Computed values

With DFT (PBEsol), we obtain for F/Hf(0001) (single adatom) a shortest adatom–Hf bond length at the global-minimum site of 2.23 Å, a height above the topmost atom of the clean surface at the most stable adsorption site of 1.25 Å, a Hirshfeld spin moment (absolute value) of the adsorbed atom at its global-minimum adsorption site of 0.00 μB and a hcp-hollow energy minus fcc-hollow energy of 0.280 eV.